DFT results

compound, system, theory, single-atom spring constant k_max along the stiffest direction with all other atoms clamped [eV/Å²], self-force constant along the middle principal axis with the rest of the lattice frozen [eV/Å²], self-force constant along the softest principal axis with the rest of the lattice frozen [eV/Å²]
zinc-blende SiC, "C_Si, 3C polytype, charge 0, Td symmetry, atom: the defect's C, with 4 C as neighbours", r2SCAN, 21.0, 20.9, 20.6
monoclinic HfO2, "N_O–Sn_Hf pair, charge +4, at a 3-fold site of O, C1 symmetry, atom: the defect's N, with 2 O and 3 Hf as neighbours", r2SCAN, 39.0, 26.6, 7.08